crystal  symmetry  case  method  remark  result
ordered Ga$_{0.75}$Al$_{0.25}$Sb$_{0.5}$P$_{0.5}$  #35  -  PBEsol  -  B$_0$ 65 GPa
Nb$_2$O$_8$SrTi  #12  -  r²SCAN  without LO-TO splitting  ω$_{max}$(Γ) 914 cm-1
AgPt$_3$  #123  -  BEEF-vdW  -  ΔH$_f$ 0.03 eV atom⁻¹
lithium stannate (Li$_2$SnO$_3$)  #65  -  LDA  without LO-TO splitting  ω$_{max}$(Γ) 627 cm-1
Ca$_3$GaZn$_2$  #123  (100) plane strained biaxially by +0.5%  WC  -  calculated band gap 0.00 eV
CuS$_3$ScSn  #11  -  Hartree-Fock  -  calculated min. direct gap 7.587 eV
BiGe$_2$Hg$_2$P$_3$  #5  -  r²SCAN  -  lowest zone-center optical phonon frequency (negative if imaginary) 22.26 cm-1
CSc$_3$  #166  -  PBEsol  -  average volume per atom 19.1 Å3/atom
AuBiTe$_2$  #166  in the unit cell of InBiTe$_2$  HSE12  -  lowest zone-center optical phonon frequency (negative if imaginary) -68.47 cm-1
PZn$_2$Zr$_6$  #189  -  r2SCAN+D3(BJ)  -  ΔH$_f$ -0.55 eV atom⁻¹
Cl$_3$NaZn  #36  -  HSE06+D3(BJ)  -  lowest zone-center optical phonon frequency (negative if imaginary) 30.18 cm-1
ordered Sr$_{0.5}$Ca$_{0.5}$O$_2$  #13  -  PBEsol  -  average volume per atom 13.6 Å3/atom
Sc2RuPd  P4/mmm  on the lattice of Sc2RuNi  r²SCAN  -  resistivity ρ at 300 K 5.1 μΩ·cm
Pt$_5$W  #189  -  LDA  -  average volume per atom 14.7 Å3/atom
Ga2AlPSb2  P3m1  -  HSE06  -  ΔH$_f$ -0.27 eV atom⁻¹
TiTa3  P4/mmm  -  AM05+SOC  -  electronic density of states near the Fermi level (within about 0.2 eV) 1.653 states/eV per atom